Simulation summary

crystal & symmetry & system & theory & remark & result \\
\hline
gaseous Si(CF3)⁺ & - & singlet, rearranged, cation of: (trifluoromethyl)silicon & ωB97X-D3(BJ) & - & Si–C interatomic distance 2.278 angstrom \\
amorphous InGaZnO4 (cooled at 270 K/ps) & - & O atom (bonded to 1 In and 2 Ga; to 2 In and 2 Ga without the defect; 3.88 Å from the defect) at an O vacancy holding one H (charge -1; as H on metal; the missing O was bonded to 1 In, 1 Ga and 2 Zn; nearest metals Ga at 1.9 Å, Zn at 2.4 Å, Zn at 2.5 Å, In at 2.9 Å and Ga at 3.4 Å) & r2SCAN meta-GGA & not checked against measurements; a learned potential made the glass; it may ionize in a larger cell; metals trap two of the electrons, and in HSE06 such forms are almost never as stable as charge +1; without the cell's charged background, about 0.2 eV higher per unit of positive charge; with the core hole its sign may differ & initial-state contribution to the O 1s binding energy shift from the average over O atoms in the defect-free film 0.14 eV; initial-state contribution to the O 1s binding energy shift, referenced to the same atom with no defect present 0.21 eV \\
tetragonal BaTiO$_{3}$ & - & K-on-Ba substitution (K$_\text{Ba}$) & DD-RSH-CAM & the perfect host is probably unstable at 0 K; this charge state isn't settled & d$_{min}$(K–O), q = +1 2.48 angstrom; potassium displacement from the lattice site in the +1 charge state 0.17 angstrom; d$_{min}$(K–O), q = -1 2.80 angstrom; potassium displacement from the lattice site in the -1 charge state 0.03 angstrom \\
OH-terminated amorphous Al$_{2}$O$_{3}$ (7.2 OH nm⁻²) & - & reaction [C5H7O2]* + Mo(C6H6)2 → [C5H7O2]Mo(C6H6)* + C6H6 at a full inhibitor layer of acetylacetone (enol) (bound by Hacac + OH* → C5H7O2* + H2O; 3.6 per nm²), less one molecule per cell,, in-plane cell area 1.11 nm², pressure of the gas 10 Pa & transition-state theory on optB88-vdW//r2SCAN+rVV10 & not checked against measurements; a lower path may exist; an unconfirmed saddle; one patch of a glass that a learned potential made; the slab has a lower form; with estimated vibrations & Arrhenius activation energy for reaction from the adsorbed state (250 °C) 2.11 eV; log10 of the rate constant from the adsorbed state in s⁻¹ at 250 °C -6.9; log10 of the reverse rate constant in s⁻¹ at 250 °C 0.8 \\
hydroxylated (111) surface of bixbyite In$_{2}$O$_{3}$ with a bridging OH density of 3.4 nm⁻² & - & band of the O-H stretch of weakly hydrogen-bonded OH bonded to three In (the lower in wavenumber of 2 such; one mode per cell) at the reacting site after the step O-H* + HfCl4 → O-HfCl3* + HCl, cell area 1.8 nm² & rev-vdW-DF2 & not checked against measurements; noisy force constants; the product may have lower forms & IR intensity per cell with the field normal to the surface 160 km/mol \\
MoF(OH) + F⁺ + 2e⁻ channel in the electron ionization of gas-phase MoF$_{2}$(OH) & - & - & CCSD(T)//ωB97X-D3(BJ) & not checked against measurements & 0 K thermochemical threshold energy 22.80 eV \\
hydroxylated wurtzite ZnO(0001), with 5.6 bridging OH per nm², after replacing 3.7 OH per nm² by Cl & - & 1.08 nm² cell & r2SCAN+rVV10 & the polar slab has an unscreened field & E$_{VBM}$ − E$_{vac}$ for the upper half of the slab -6.59 eV; LUMO level of the upper half of the slab relative to vacuum -4.88 eV \\
bare monoclinic HfO2(-111) & - & ordered monolayer of the sulfonic acid C4H10O3S (R-SO3H → RSO3* + H*, R = butyl, H* on a surface anion), 4.58 molecules per nm², 2 per cell & rev-vdW-DF2 & - & number of gauche defects in the chains 0 per cell; mean number of surface anchoring bonds 1.5 per molecule; bond length ⟨r(O_mol–Hf_surf)⟩ 2.18 angstrom \\
Co & P6$_{3}$/mmc & C atoms dispersed at random in the lattice interstices, concentration of 6.2 per 100 lattice sites, magnetic moments initialized parallel, no lattice vibrations, isotropic average, spin-up and spin-down channels conducting in parallel & PBEsol + Kubo-Greenwood & not checked against measurements; spin mixing could raise it; functionals differ widely on it & residual electrical resistivity 28.3 μΩ cm; residual resistivity per unit defect concentration 4.5 μΩ cm per % of sites \\
a-Si$_{3}$N$_{4}$ with 4.3 NH$_{2}$/nm² and 4.3 NH/nm² & - & reaction C5H7O2* + H* → Hacac at a full inhibitor layer of acetylacetone (enol) (bound by Hacac + NH2* → C5H7O2* + NH3; 3.4 per nm²), 1.16 nm² supercell & HSE06-D3(BJ)//r2SCAN+rVV10 & r2SCAN+rVV10 missed its lab check on layers' densities and losses; a higher saddle may lie on the way; from a constrained structure, not a true saddle; its edge-sharing tetrahedra may be unusually reactive; one patch of a glass that a learned potential made; the slab has a lower form & energy barrier to reaction 4.41 eV \\
amorphous In-Ga-Zn oxide (In:Ga:Zn = 5:1:6) & - & O atom (bonded to 2 In, 1 Ga and 1 Zn; 2.48 Å from the defect) at interstitial H (charge +1; as a hydroxyl; nearest metals Zn at 2.2 Å, Zn at 2.5 Å, In at 2.6 Å, In at 2.7 Å and Ga at 2.9 Å) & LAK on r2SCAN geometries & such values missed their lab check; a learned potential made the glass & ¹⁷O quadrupole coupling C_Q (eQV_zz/h) -2.89 MHz \\
[Y(NO$_{3}$)(H$_{2}$O)$_{7}$]²⁺ in aqueous solution & - & capped square antiprismatic, singlet, ligand bound by 2 O; ligand, in any protonation state: nitrate & B3LYP-D4/C-PCM with no outer waters & - & O-H bond distance (most positive H) 0.971 angstrom; ZPVE 486.6 kJ/mol; CN of Y 9 \\
polar orthorhombic (Pca21) HfO2 with Zr on 50% of the cation sites, with the dopants filling adjacent cation planes in turn, normal to the polar phase's b axis & - & stress-free, Hf16Zr16O64 cell & DFT (PBEsol) & - & lattice constant a 5.242 angstrom; b-axis length 5.035 angstrom; cell parameter c 5.056 angstrom \\
Mg/Ge co-substituted wurtzite GaN with cation-site fractions of 25% Mg and 25% Ge & - & zero stress, one Ga$_{24}$Mg$_{12}$Ge$_{12}$N$_{48}$ special quasirandom structure (SQS), single-domain & r2SCAN+rVV10 & this method missed its lab check & 33 component of the piezoelectric strain tensor d 3.9 pm/V; 31 component of the piezoelectric strain tensor d -1.9 pm/V; 15 component of the piezoelectric strain tensor d -3.4 pm/V; effective d33,f of a film clamped by its substrate, along c 2.87 pm/V \\
clean m-ZrO$_{2}$(-111) & - & Si atom (in H2ISi; bonded to 2 H and I, and to O of the surface) of reacted SiH2I2 (split into H2ISi (on O and Zr) and I (on Zr)), coverage 0.75 × 10¹⁴ cm⁻² & HSE06 ΔSCF on r2SCAN+rVV10 geometries & its lab check passed, but had no case like this; other products may be lower & Si 2p3/2 binding energy (referenced to the vacuum level of the adsorbate-free surface, calibrated to one measured line) 106.97 eV \\
the gas-phase reaction Si(CH3)2(N(CH3)2)2 + Si(OH)(CH3)(OSiH3)2 → Si(CH3)(OSiH3)2(OSi(CH3)2(N(CH3)2)) + HN(CH3)2 & - & second reactant: a molecular model of a silanol beside a methyl; surface modeled: a low-k organosilicate & PW6B95-D3(BJ)//ωB97X-D3(BJ) & not checked against measurements; part of the path wasn't followed, so the barrier may be higher & enthalpy barrier at 298 K with respect to the free reactants on the singlet potential energy surface 22.9 kJ/mol \\